crystal, symmetry, case, method, remark, result
Sn(iPr)(NMe2)3 adsorbed on α-cristobalite SiO2(101) with 4.9 single silanols per nm², -, molecularly adsorbed at 0.61 per nm², r2SCAN+rVV10, "at best metastable, as a reacted form is lower in r2SCAN+rVV10", shortest H···N hydrogen-bond distance (surface O-H donor) 1.43 Å; largest Δd(Sn-N) on adsorption 0.066 Å; largest Δd(C-N) on adsorption 0.023 Å
amorphous indium gallium oxide with an atomic In:Ga ratio of 1:1, -, "Ga atom (bonded to 4 O at 1.81 to 1.85 Å), quenched structure 4, no defects", DFT-r2SCAN, such values missed their lab check; a learned potential made the glass, ⁷¹Ga QCC (C_Q) 12.8 MHz; ηQ 0.34
adsorbate-free Ru(0001) surface, -, "ordered monolayer of the amine C6H7N (R-NH2 → RNH2*, R = phenyl), areal density 3.97 nm⁻², 2-molecule supercell", rev-vdW-DF2, this kind of calculation missed its lab check; such tilts were far too large, mean chain tilt from the substrate normal 45 deg
a stack of monoclinic HfO2(010) between W(110) electrodes, -, interface 1, DFT-r2SCAN, one small model of the interface; the same calculation in HSE06 failed its lab check on electron barriers, p-type Schottky barrier height (Fermi level to oxide VBM) 3.54 eV
OH-terminated amorphous Ta2O5 (4.7 OH nm⁻²), -, "reaction [C2H3O2]* + Ru(tmm)(CO)3 → [C2H3O2]Ru(tmm)(CO)2* + CO (Ru(tmm)(CO)3 = tricarbonyl(trimethylenemethane)ruthenium) at a full inhibitor layer of acetic acid (bound by AcOH + OH* → C2H3O2* + H2O; 3.9 per nm²), A = 1.27 nm² per cell", ωB97M-V//r2SCAN+rVV10, "not checked against measurements; from a constrained structure, not a true saddle; one patch of a glass that a learned potential made; the slab has a lower form", energy of the transition state with respect to the separated reactants 1.04 eV; energy barrier with respect to the adsorbed state 1.98 eV
4H-SiC, P63mc, "As on Si's site next to N on C's site, 4H polytype, charge 0, Cs symmetry", HSE06 at r2SCAN's lattice, -, average distance between the defect N atom and 3 neighboring Si atoms 1.753 Å
aqueous-phase reaction of HF2⁻ with SiH2F-SiH3 (Si cluster model) that breaks the Si-Si bond, -, "3 added explicit waters, c(etchant) = 1 mol/L, along the associative path", PBE0-D3(BJ)/SMD//B3LYP-D4, this method missed its lab check; the change with temperature is unreliable, "log10 k (Eyring, per bond, k in s⁻¹, 80 °C, 1 M etchant) 1.2"
CF3C(O)2CC(CF3)O* → CF3C(O)CC(CF3)O* + O* on Rh(211), -, -, harmonic transition-state theory on optB88-vdW//rev-vdW-DF2, the same calculation in rev-vdW-DF2 missed its lab check on barriers, log₁₀ of the forward rate constant kf (s⁻¹) at 200 °C 9.3; log₁₀ of the forward rate constant kf (s⁻¹) at 300 °C 10.0; log₁₀ of the forward rate constant kf (s⁻¹) at 400 °C 10.5; log10 of the backward rate constant in site⁻¹ s⁻¹ at 300 °C and unit coverages 3.8
H-passivated Si(001)-(2×1) with rebonded SB step edges, -, "reaction SnH4(g) + H* → SnH3* + H2(g) (exchange with a surface group; the two bonds swap partners) at a surface Si atom that is rebonded to a step, A = 4.73 nm² per surface cell", transition-state theory on rev-vdW-DF2//r2SCAN+rVV10, not checked against measurements; a lower path may exist, "log10 of the rate in s⁻¹ per unoccupied site for gas-phase reactant at 1 Torr crossing the barrier at 400 °C -10.8; log10 of the rate in s⁻¹ per unoccupied site for gas-phase reactant at 1 Torr crossing the barrier at 600 °C -7.4; log10 of the rate in s⁻¹ per unoccupied site for gas-phase reactant at 1 Torr crossing the barrier at 800 °C -5.3; log10 of the rate in s⁻¹ per unoccupied site for gas-phase reactant at 1 Torr crossing the barrier at 1000 °C -3.8; log10 k (s⁻¹) for barrier crossing from the adsorbed state, 400 °C -2.9"
amorphous Ga2O3 (a-Ga2O3), -, "O atom (neighbours Ga at 1.83 Å (which has 3 O), Ga at 1.85 Å (4 O), Ga at 1.85 Å (4 O); 3.69 Å from the defect) at an O vacancy holding one H (charge 0; as H on metal; the missing O was bonded to 3 Ga; nearest metals Ga at 1.7 Å, Ga at 1.8 Å, Ga at 2.4 Å, Ga at 3.0 Å and Ga at 3.2 Å)", LAK on r2SCAN geometries, a learned potential made the glass; this form is never the stable one in HSE06, s-like net spin within the atom's PAW radius 0.006 electrons; p spin population ρp inside the atom's PAW sphere 0.079 electrons
"reaction of gaseous W(CH3)6 with 2 SiH2I2(g) to give solid WSi2, 6 CH3(g) and 4 HI(g)", -, -, RPBE//rev-vdW-DF2, "this method missed its lab check, putting depositions too far uphill", electronic energy of reaction 7.95 eV; Gibbs free energy change at 200 °C for gaseous reactants and products each at 1 bar 2.44 eV; Gibbs free energy change at 300 °C for gaseous reactants and products each at 1 bar 1.45 eV; Gibbs free energy change at 400 °C for gaseous reactants and products each at 1 bar 0.47 eV
acetic acid adsorbed on bare α-Al2O3(0001), -, "coverage 0.73 per nm², intact", ωB97M-V//r2SCAN+rVV10, "at best metastable, as a reacted form is lower in r2SCAN+rVV10", binding energy to the surface (negative if bound) -1.69 eV
amorphous InGaZnO4, -, "O atom (bonded to 2 In and 1 Zn; 2.64 Å from the defect) at interstitial H (charge +1; as a hydroxyl; nearest metals Zn at 2.2 Å, Ga at 2.4 Å, In at 2.7 Å, Ga at 2.8 Å and In at 2.9 Å)", DFT-r2SCAN, "not checked against measurements; a learned potential made the glass; without the cell's charged background, about 0.2 eV higher per unit of positive charge; with the core hole its sign may differ", initial-state chemical shift of the O 1s binding energy from its mean in the defect-free film -0.36 eV; initial-state chemical shift of the O 1s XPS binding energy from the same atom's defect-free value 0.04 eV
MoOI2 adsorbed on Mo(321), -, -, RPBE//rev-vdW-DF2, "the same calculation in rev-vdW-DF2 missed its lab check; a bond is so stretched that an adsorbate may be little more than its pieces; some starts fell apart, so it may be short-lived", "ΔE_ads (negative for stable adsorption) -5.48 eV; ΔE_form (ref. Mo(s), HI(g), H2O(g), H2(g)) -5.05 eV"
cubic zirconium monophosphide, -, -, LAK, not checked against measurements, "ballistic-limit conductance per cross-sectional area, current crossing the (001) plane 0.697 ×10¹⁵ S/m²; ballistic-limit conductance per cross-sectional area, current crossing the (110) plane 0.794 ×10¹⁵ S/m²; ballistic-limit conductance per cross-sectional area, current crossing the (111) plane 0.837 ×10¹⁵ S/m²; ⟨G/A⟩ in the ballistic limit, averaged over all plane normals 0.789 ×10¹⁵ S/m²"
isolated neutral Pd–I atom pair, -, most stable electronic state found, scalar-relativistic r2SCAN, -, ΔE from the lowest to the next-lowest electronic configuration found at R = 2.2 Å 0.14 eV
the reaction SiI3OC(CH3)(CHC(CH3)(O))* → acac* + SiI3* on Si-terminated IrSi(011) (axes b < a < c), -, acac: acetylacetonate, harmonic transition-state theory on rev-vdW-DF2, "this method missed its lab check on barriers; only an estimate, as no saddle converged; further bonds break past the saddle", log10 of the backward rate constant in site⁻¹ s⁻¹ at 300 °C and unit coverages -3.2; log10 of the reaction probability per incident gas molecule at 300 °C 0.0
the reaction SiCl2OCH(CH3)2* → SiClOCH(CH3)2* + Cl* on Si-terminated C49-TiSi2(021) (axes a < c < b), -, -, harmonic transition-state theory on rev-vdW-DF2, "this method missed its lab check on barriers; the barrier may be too low, as DFT didn't follow the whole path", log₁₀ of the forward rate constant kf (s⁻¹) at 200 °C 9.7; log₁₀ of the forward rate constant kf (s⁻¹) at 300 °C 10.3; log₁₀ of the forward rate constant kf (s⁻¹) at 400 °C 10.7; log10 of the backward rate constant in site⁻¹ s⁻¹ at 300 °C and unit coverages 5.9
t-phase Hf0.5Zr0.5O2 (P42/nmc) with 3.12% Mg (cation-site basis) and 1.56% compensating O vacancies (O-site basis), -, "lattice-matched to the polar phase's (001) plane under -1% biaxial strain, own minimum-energy orientation, cation disorder from a single Zr16Hf15MgO63 SQS", r2SCAN+rVV10, not checked against measurements, shortest axis of the pseudocubic unit cell 4.988 Å; bpc (apc ≤ bpc ≤ cpc) 5.082 Å; longest pseudocubic axis 5.189 Å
Li3Al2, R-3m, r2SCAN structure, DFT-r2SCAN, -, "ballistic-limit conductance per cross-sectional area, current crossing the (0001) plane 0.405 ×10¹⁵ S/m²; ballistic-limit conductance per cross-sectional area, current crossing the (10-10) plane 0.452 ×10¹⁵ S/m²; ballistic-limit conductance per cross-sectional area, current crossing the (11-20) plane 0.444 ×10¹⁵ S/m²; ballistic-limit conductance per cross-sectional area, current crossing the (10-11) plane 0.439 ×10¹⁵ S/m²"
bixbyite In2O3, Ia-3, "C on O's site next to C on O's site, charge +4, C1 symmetry, local vibrational mode: the 6th highest of 6 found about its light atoms", DFT-r2SCAN, "its lab check passed, but had no case like this; further local modes may be missing", harmonic isotopic shift Δν of the doubly labelled ¹³C₂ defect relative to the ¹²C₂ defect -7.6 cm-1
aluminium (Al), Fm-3m, "cleavage fracture on a (111) plane decorated with As_Al substitutional defects, Γ_As = 3.63 nm⁻² (1 per 4 primitive 2D cells), cell charge q = 0, cleaved between atomic planes spaced by 2.30 Å", RPBE on rescaled r2SCAN geometries, the same calculation in r2SCAN missed its lab check, "change in relaxed work of separation per As atom (bulk-to-surface segregation energy, negative if embrittling) -0.80 eV; change in relaxed work of separation ΔW_sep/W_sep,0 relative to the pure crystal -29.5 %"
SrMgIn3, I-4m2, r2SCAN-optimized geometry, r2SCAN + SOC, -, "product of bulk resistivity and electron mean free path for current along a, with constant mean free path 20.9 ×10⁻¹⁶ Ω m²; ρλ along the c axis at constant λ 45.6 ×10⁻¹⁶ Ω m²; product of bulk resistivity and electron mean free path ρ0λ (constant λ, conductivity averaged over directions) 25.5 ×10⁻¹⁶ Ω m²"
the gas-phase dissociative electron attachment e⁻ + Mo(NMe2)4 → Mo(NMe2)3⁻ + NMe2, -, -, PBE0-D3(BJ)//ωB97X-D3(BJ), not checked against measurements, thermochemical threshold at 0 K 2.64 eV
reaction Ta(CH3)3Cl2* + AlI2* → Ta(CH3)3Cl* + AlClI2* on the Al-terminated Al3Ta(110) surface, -, -, r2SCAN+rVV10//rev-vdW-DF2, "the same calculation in rev-vdW-DF2 missed its lab check; an adsorbed state has a lower form, perhaps behind a barrier; only an estimate, as no saddle converged", energy barrier measured from the isolated adsorbed reactants 0.33 eV
SiO2 on Si(111), -, Si atom (bonded to 1 H at 1.59 Å and 3 Si at 2.35 to 2.38 Å; bonded to the added H; 1.0 Å into the Si from the interface) at interstitial H (charge +1; 2.6 Å into the Si from the interface) in a stack, DFT-HSE06, one small model of the interface, net charge on Si from ground-state IAO population analysis 0.13 e
H-covered In0.5Ga0.5P(001)-2×2, -, "band of the P-H stretch of PH bonded to Ga, In and P (one mode per cell) at the reacting site before the step PH3(g) + H* → PH2* + H2(g) (at a surface P atom; with one H on each dimer), 1.3 nm² cell", DFT-PBEsol, -, bond length averaged over the stretching bonds 1.428 Å
bare Co(0001), -, "surface Co atom (bonded to 9 Co, and to C of the adsorbate; 0.1 Å above the adsorbate-free surface's top heavy atom; one of 2 alike) beside reacted AlEt3 (split into C4H10Al (on Co) and C2H5 (on Co)), coverage 1.19 per nm²", RPBE ΔSCF on r2SCAN+rVV10 geometries, "its lab check passed, but had no case like this; its calibration, in a metal, may not carry over; other products may be lower; about the mean of a spin-split line", cobalt 2p3/2 electron binding energy below the Fermi level after calibration against a single experimental peak 778.18 eV
the Si-terminated fluorite CoSi2(111) / 8.2 S atoms per nm² / Si-terminated fluorite CoSi2(111) junction, -, "listed from the bottom up, close-packed rows parallel, the two leads aligned", r2SCAN + Landauer transport, this method missed its lab check on sharp joins of pure metals; an idealized interface, Sharvin-corrected specific resistance 5.36 fΩ m²; mean electron reflection probability 81.6 %; specific Landauer conductance (per unit area) 0.1524 ×10¹⁵ S/m²
Pca2_1 HfO2 (001) slab in vacuum (8 cation layers), -, "Ps along c, 1 × (OH⁻ on the + face, H⁺ on the − face) adsorbed per cell of area 26 Å²", r2SCAN+rVV10, not checked against measurements, "cation interlayer relaxation Δd_7,8 vs. bulk (counted from the P+ surface) -1.3 %"
a-Si3N4 slab terminated by NH2 (4.3 nm⁻²) and NH (4.3 nm⁻²), -, "reaction [C5HF6O2]* + Ru(EtCp)2 → EtCp* + [C5HF6O2]Ru(EtCp) (Ru(EtCp)2 = bis(ethylcyclopentadienyl)ruthenium) at a full inhibitor layer of hexafluoroacetylacetone (enol) (bound by Hhfac + NH2* → C5HO2F6* + NH3; 1.7 per nm²), less one molecule per cell,, cell footprint 1.16 nm², gas pressure set to 10 Pa", transition-state theory on HSE06-D3(BJ)//r2SCAN+rVV10, "not checked against measurements; from a constrained structure, not a true saddle; its edge-sharing tetrahedra may be unusually reactive; one patch of a glass that a learned potential made; the slab has a lower form; with estimated vibrations", "log10 k_fwd (k_fwd in s⁻¹, adsorbed reactant) at 250 °C -46.3"
reaction [Co(H2O)6]²⁺ + C2H7NO ⇌ [Co(C2H7NO)(H2O)4]²⁺ + 2 H2O in aqueous solution, -, "ligand, in any protonation state: ethanolamine", PBE0-D3(BJ)/SMD//B3LYP-D4 with no outer waters, the same calculation in ωB97M-V/SMD missed its lab check; the method's mean absolute error on like measurements is 8.8 log units, log10 of the stability constant at 25 °C 7.2